DFT results

Task: estimate the r²SCAN result for TaFeRuAl in F-43m.
Answer: ν of the strongest IR band 197 1/cm, integrated intensity of the strongest infrared absorption band 2240 km/mol, total intensity of the IR-active modes 3891 km/mol and highest polar LO phonon frequency 361 1/cm